{"formula": "ZrTiMo₂C₄", "sg": "C2/m", "xc": "SevenNet-l3i5 (machine-learned potential)", "lowest ω_opt(Γ) (< 0 if imaginary) [cm^-1]": 97.19}
{"formula": "LaCuAuGe2", "sg": "I-4m2", "xc": "DFT-PBEsol", "lowest ω_opt(Γ) (< 0 if imaginary) [cm^-1]": 26.09}